Task: estimate the r²SCAN+rVV10 result for BuNH2 adsorbed on bare Mo(110) (coverage 0.89 per nm², intact).
Answer: E_def,surf 0.10 eV, distortion energy of the adsorbate, E_dist,ads 0.06 eV, interaction energy of adsorbate and substrate frozen in their adsorbed geometries -1.81 eV and nonlocal vdW term of the adsorption energy -0.48 eV

Task: estimate the r2SCAN meta-GGA result for hcp Ru asymmetric 22° GB (10 -9 -1 7)/(5 -11 6 7) with interstitial C (101 sites prescreened with a machine-learned potential, this one at rank 53 from the most stable, 0.84 solute atoms per square nanometre).
Answer: shortest C-Ru contact 1.96 Å, Bader charge of the C solute -0.81 e and volume of the C solute's Voronoi cell 9.3 Å^3